At the r2SCAN with HSE06 band edges level, Ti vacancy in Ca2Ti3O8 [C2/m] (site 4h at 0 0.27 0.5, in the growth that favours it most) shows a formation energy with Fermi level at valence band top (charge +4) of 1.05 eV, a formation energy with Fermi level at valence band top (charge +3) of 1.65 eV, a formation energy with Fermi level at valence band top (charge +1) of 4.19 eV, a formation energy with Fermi level at valence band top (charge 0) of 5.55 eV, a formation energy with Fermi level at valence band top (charge -1) of 6.71 eV and a formation energy with Fermi level at valence band top (charge -3) of 11.12 eV.
At the r2SCAN with HSE06 band edges level, a nitrogen substitutional on oxygen in AgSO$_3$F [#4] (Wyckoff site 2a, (x, y, z) = (0.06, 0.27, 0.75), atomic chemical potentials minimizing the defect formation energy) (remark: further charges may be stable) shows a formation energy with Fermi level at valence band top (charge 0) of 2.91 eV and a formation energy with Fermi level at valence band top (charge -1) of 5.18 eV.
At the r2SCAN+rVV10 with HSE06 band edges level, Si on Sb's site in Ag3SbSe4 [Pmn21] (in the growth that favours it most) shows a formation energy with Fermi level at valence band top (charge 0) of 0.70 eV and a formation energy with Fermi level at valence band top (charge -1) of 0.75 eV.
According to r2SCAN with HSE06 band edges, a zirconium substitutional on neodymium in double perovskite TaNdSr$_2$O$_6$ (at the allowed chemical potentials that minimize its formation energy) (remark: further charges may be stable) has a formation energy with Fermi level at valence band top (charge +1) of -3.83 eV, a formation energy with Fermi level at valence band top (charge -1) of 6.37 eV and a formation energy with Fermi level at valence band top (charge -2) of 12.29 eV.
According to r2SCAN+rVV10 with HSE06 band edges, Al on Mg's site in α-Mg3Bi2 [P-3m1] (site 2d at 1/3 2/3 0.37, in the growth that favours it most) has a formation energy with Fermi level at valence band top (charge +1) of 0.21 eV and a formation energy with Fermi level at valence band top (charge 0) of 0.45 eV.
At the r2SCAN with HSE06 band edges level, S vacancy in Cd2ZnS3 [Imm2] (site 2b at 0 0.5 0.72, in the growth that favours it most) (remark: further charges may be stable) shows a formation energy with Fermi level at valence band top (charge +2) of -1.17 eV, a formation energy with Fermi level at valence band top (charge +1) of 0.63 eV and a formation energy with Fermi level at valence band top (charge 0) of 1.70 eV.
According to r2SCAN with HSE06 band edges, Ba vacancy in BaTiO3 [Amm2] (in the growth that favours it most) (remark: By its imaginary polar vibration the perfect crystal would distort at 0 K, and these numbers are for the undistorted form) has a formation energy with Fermi level at valence band top (charge +2) of 2.32 eV, a formation energy with Fermi level at valence band top (charge +1) of 3.05 eV and a formation energy with Fermi level at valence band top (charge -2) of 5.50 eV.
According to r2SCAN with HSE06 band edges, In on Bi's site in BiInO3 [Pna21] (in the growth that favours it most) (remark: further charges may be stable) has a formation energy with Fermi level at valence band top (charge 0) of 0.84 eV, a formation energy with Fermi level at valence band top (charge -1) of 4.17 eV and a formation energy with Fermi level at valence band top (charge -2) of 7.15 eV.
According to r2SCAN+rVV10 with HSE06 band edges, a silicon substitutional on aluminum in AuAlTe$_2$ (gold aluminum telluride) [#72] (at the allowed chemical potentials that minimize its formation energy) has a formation energy with Fermi level at valence band top (charge +1) of -0.03 eV, a formation energy with Fermi level at valence band top (charge 0) of 1.14 eV and a formation energy with Fermi level at valence band top (charge -1) of 2.61 eV.
According to r2SCAN+rVV10 with HSE06 band edges, a thallium monovacancy in Tl$_3$VSe$_4$ (thallium vanadium selenide) [#217] (at the allowed chemical potentials that minimize its formation energy) (remark: further charges may be stable) has a formation energy with Fermi level at valence band top (charge 0) of 1.26 eV and a formation energy with Fermi level at valence band top (charge -1) of 1.52 eV.
At the r2SCAN+rVV10 with HSE06 band edges level, interstitial O in SI2O6 [C2/c] (in equilibrium with the phases into which the crystal would decompose) (remark: further charges may be stable) shows a formation energy with Fermi level at valence band top (charge +2) of 0.22 eV, a formation energy with Fermi level at valence band top (charge 0) of 0.34 eV, a formation energy with Fermi level at valence band top (charge -1) of 3.35 eV and a formation energy with Fermi level at valence band top (charge -2) of 5.24 eV.
At the r2SCAN+rVV10 with HSE06 band edges level, a copper monovacancy in kesterite ZnCu$_2$GeTe$_4$ (Wyckoff site 2a, (x, y, z) = (0, 0, 0), atomic chemical potentials minimizing the defect formation energy) shows a formation energy with Fermi level at valence band top (charge 0) of 0.28 eV and a formation energy with Fermi level at valence band top (charge -1) of 0.30 eV.